When NaLi2Bi (Fm-3m) is calculated with PBEsol, the orientationally averaged effective hole mass (harmonic average) is 0.109 m₀. We ran r²SCAN on rubidium lithium oxide (RbLiO) (P4/nmm) (remark: doubtful) and found that its orientationally averaged effective hole mass (harmonic average) is 1.434 m₀. We ran PBEsol on rock-salt CaSe (Fm-3m) (at 2 GPa) and found that its orientationally averaged effective hole mass (harmonic average) is 0.365 m₀, its Hill-averaged shear modulus GH is 37.65 GPa, its E_Hill is 93.52 GPa, its c11 is 139.5 GPa and its c12 is 20.85 GPa. We ran PBEsol on MgPb2S2Se (P-3m1) (remark: doubtful: the gap is so narrow that the bands may be inverted) and found that its orientationally averaged effective hole mass (harmonic average) is 0.230 m₀.